Computed values

Task: estimate the GGA-PBEsol result for monoclinic Ba2 Hf3 O12 Sn2 Zr1 [Cm].
Answer: V/N 14.3 Å³ per atom

Q: What does optB88-vdW give for monoclinic Fe1 Ni2 (001) [P2/m] (18.1 Å film) (remark: doubtful: it includes the strain energy of another functional's geometry)?
A: The surface energy σ is 2.59 J/m².

Task: estimate the PBE+D3(BJ) result for NaCl-type barium oxide.
Answer: longitudinal wave velocity of the polycrystalline aggregate 4.691 km/s, polycrystalline transverse sound velocity 2.700 km/s and Debye temperature (elastic) 319.0 K
When it is measured, the longitudinal speed of sound is 4.489 km/s (rock salt, 280 K, adiabatic, Hill average of single-crystal constants, ultrasonic pulse), the transverse speed of sound is 2.43 km/s (rock salt, 298 K, adiabatic, Hill average of single-crystal constants, ultrasonic pulse) and the Debye temperature is 291 K (NaCl structure, from elastic constants, from measured elastic constants).

Task: estimate the revPBE result for a neutral V$_{\mathrm{Pt}}$ center (site 2 of 2) in orthorhombic Pt3 Ti1 [Cmmm] (under -0.5% of biaxial strain in the (110) plane, 32-atom cell, Pt-rich) (remark: doubtful: it includes the strain energy of another functional's geometry).
Answer: formation enthalpy 1.53 eV

Task: estimate the GGA-PBE result for rhombohedral Br3 Cl3 Cs2 Pt1 [R3m].
Answer: bulk modulus B 8 GPa

Task: estimate the GGA-PBEsol result for monoclinic Ge1 O4 Si1 [P2$_{1}$].
Answer: a 4.976 Å, lattice constant b 5.012 Å and c lattice constant 7.020 Å

Task: estimate the DFT-LDA result for a sheet of ZrPtSe4 [P2/m] (2 layers) (remark: doubtful: the cells may differ in a second way, such as a distortion that only some of them made, so their differences needn't come from the stated change).
Answer: electron affinity 5.16 eV

Task: estimate the LAK result for neutral vanadium on the Y site in tetragonal yttrium orthovanadate (YVO$_{4}$) [I4$_{1}$/amd] (36-atom cell, from the pure elements) (remark: doubtful: it includes the strain energy of another functional's geometry).
Answer: formation enthalpy 5.00 eV

Task: estimate the mBJ result for Sn6SiGeO16 [Immm].
Answer: electron band mass 0.28 m0

Task: estimate the r²SCAN result for cadmium(II) sulfate [Cmcm, orthorhombic].
Answer: electron band mass 0.44 m0

Q: What does DFT-LDA give for a freestanding sheet of trigonal In2 S1 Se1 [P3m1] (1 layer)?
A: The electron band mass is 0.20 m0.

Q: What does PBE+D3(BJ) give for a freestanding sheet of Janus SnSSe (2 layers) (remark: doubtful)?
A: The E$_{vac}$ − E$_{VBM}$ is 5.85 eV.

Q: What does AM05 give for monoclinic Al4 Ni3 (001) [C2/m] (9.0 Å film)?
A: The calculated E$_{g}$ is 0.00 eV.

Task: estimate the DFT-LDA result for the (100) surface of Mg5S4Te [I-4m2] (6.2 Å film).
Answer: E$_{vac}$ − E$_{VBM}$ 5.11 eV

Task: estimate the GGA-PBEsol result for Fe substituting for Co in Co [Fm-3m] (1 in 27).
Answer: a 3.473 Å, average distance from the dopant site to its 12 nearest neighbors 2.469 Å and ΔV$_{atom}$/V$_{atom}$ 0.318 %

Task: estimate the MACE-MPA-0 (machine-learned potential) result for a Cd$_{\mathrm{Ga}}$ center in hexagonal Cu1 Ga2 In1 O4 [P-6m2] (1 in 8).
Answer: ΔE$_{sub}$ 2.73 eV